Simulation summary

formula  space group  theory  remark  result
orthorhombic AlGa3Sb2As2  Pmm2, orthorhombic  DFT-HSE06  -  theoretical E_g^dir 0.818 eV; orientationally averaged effective hole mass (harmonic average) 0.128 m₀
cubic AgFr2AsCl6  Fm-3m, cubic  PET-MAD-S 1.6+D3(BJ) (machine-learned potential)  -  mean atomic volume 27.8 Å3/atom
monoclinic PtPdSr2As2  Pc, monoclinic  DFT-r2SCAN  -  lattice constant a 6.103 Å; b 6.106 Å; c-axis length 8.097 Å; density 7.445 g/cm³; mean nearest-neighbor separation 2.749 Å; angle β between the conventional lattice vectors a and c 112.1 degrees
orthorhombic V6PbBa2O18  C222, orthorhombic  DFT-r2SCAN  doubtful: the cell and its end members may not have kept one structure  excess enthalpy over a mechanical mixture of C222 BaV2O6 and C222 PbV2O6 5.034 meV/atom